At the GGA-PBEsol level, an isolated sheet of AgBP$_{2}$S$_{6}$ shows an ionization energy of 5.75 eV.

At the GGA-PBEsol level, Li2Pt (P63/mmc) shows a near-Fermi-level density of states (DOS, window half-width ≈ 0.2 eV) of 0.151 states/eV per atom.